{"formula": "CaScSe₂", "sg": "P4/nmm", "case": "neutral vacant selenium site (Va_Se) (next to 5 Ca and 1 Sc), 32-atom simulation cell, with respect to the elemental phases", "xc": "DFT (PBEsol)", "E_form [eV]": 4.13}
{"formula": "TaRu₂Rh", "sg": "P4/mmm", "case": "neutral antisite ruthenium on the rhodium sublattice (Ru_Rh), 32-atom simulation cell, with respect to the elemental phases", "xc": "MACE-MPA-0 (machine-learned potential)", "E_form [eV]": 0.54}